First-principles data

| Formula | System | Theory | Remark | Result |
|---|---|---|---|---|
| an O vacancy near the interface of amorphous HfO2 on amorphous InGa3Zn2O8 | 0.1 Å into the amorphous HfO2 from interface 2 | r2SCAN | one site in one model; one charge is only metastable; the defect moves or rebonds away from this site; a lower structure may be missing; the same calculation in HSE06 missed its lab check | +2/+1 CTL referenced to the VBM of amorphous InGa$_3$Zn$_2$O$_8$ 3.52 eV; +2/0 CTL referenced to the VBM of amorphous InGa$_3$Zn$_2$O$_8$ 2.63 eV |
| an O vacancy with added 2 H near the interface of amorphous Al2O3 on amorphous InGa3Zn2O8 | 4.9 Å into the amorphous InGa3Zn2O8 from interface 1 | HSE06 | one site in one model; the glass itself may hold the carrier; the passivant doesn't stay bonded at the defect; a nearby site is lower; a lower state of another sort isn't counted; includes a wider rearrangement of the stack; an unsure charge correction; this method missed its lab check | +4/+3 CTL referenced to the VBM of amorphous InGa$_3$Zn$_2$O$_8$ 2.72 eV |